DFT results

Calculations on orthorhombic Ba2CO4 (Pnma) with r2SCAN yield a volume of 14.1 Å³/atom. Calculations on monoclinic Li2CoInO4 (C2/m) with HSE06 yield a volume of 9.4 Å³/atom.